Calculated properties

CuAu-ordered Ga$_{0.5}$Al$_{0.5}$As (P$\bar{4}$m2), substitutional germanium impurity at the arsenic site (GeAs), an ordered alloy by r2SCAN meta-GGA → unpaired-spin count for q = 0 1, unpaired-spin count for q = -1 0.0, μ_Ge in the PAW sphere at defect charge state q = 0 0.09 Bohr magnetons
gas-phase dissociation Hf(NMe2)(OH)2⁻ → Hf(NMe2)(OH)⁻ + OH by ωB97M-V//ωB97X-D3(BJ) (remark: not checked against measurements) → E$_{diss}$ at 0 K 5.70 eV